DFT results

Formula	System	Theory	Remark	Bader charge of the reacting Si atom at the transition state [e]
non-crystalline SiO₂ with 4.1 surface OH per nm²	reaction O-H* + O-SiHMe2* → (O)2SiMe2* + H2 (later ligand exchange; following O-H* + SiH2Me2 → O-SiHMe2* + H2; the grafted Si is bonded to one O of the surface), 1.45 nm² cell	r2SCAN+rVV10	one patch of a glass that a learned potential made	3.06